Calculated properties

crystal, space group, functional, result
Cu3K2CsP2, R-3m, HSE06, calculated smallest direct gap 1.98 eV; calculated band-gap energy (incl. SOC) 1.92 eV
Ti5GaSb2, I4/mcm, r²SCAN, calculated electronic band gap 0.0 eV
C18H8Cl2F3N5O2, P-1, r2SCAN+rVV10, mean Bader charge on carbon atoms 0.34 e; mean Bader charge on hydrogen atoms 0.11 e; mean Bader charge on oxygen atoms -0.49 e; mean Bader charge on nitrogen atoms -0.73 e; mean Bader charge on chlorine atoms -0.19 e; mean Bader charge on fluorine atoms -0.68 e
V2FeRaNa2O8, C2/m, r2SCAN+U shifted to the HSE06 gap, 589 nm refractive index for polarization 25° off the c-axis 2.09; real part of the refractive index for E ∥ b at 589 nm 2.10; refractive index at 589 nm in a direction 25° from the a axis 2.16
SrAcCoO4, Ama2, r2SCAN+U, electric field gradient (EFG) V_zz at strontium nuclei -2.45 ×10²¹ V/m²; EFG asymmetry parameter η at the Sr site 0.52; Sr quadrupolar coupling constant C_Q (absolute value) 18.1 MHz; highest ν_NQR(Sr) 2.95 MHz; electric field gradient (EFG) V_zz at cobalt nuclei 10.8 ×10²¹ V/m²; EFG asymmetry parameter η at the Co site 0.45
RhSrO2, Cmcm, r²SCAN, magnetic polarization J 0.069 T; spin polarization at the Fermi level -65 %
Cs4HBr2Cl, P2/m, r2SCAN+rVV10 shifted to the HSE06 gap, refractive index n (λ → ∞) 1.62; high-frequency dielectric constant ε_∞ 2.62; optical constant n at 589 nm 1.65; long-wavelength refractive-index anisotropy 0.004; birefringence at a wavelength of 589 nm 0.005; constringence 31
NdS, Fm-3m, r²SCAN, absorptive part ε_2 of the interband dielectric function averaged from 800 to 2500 nm 1.3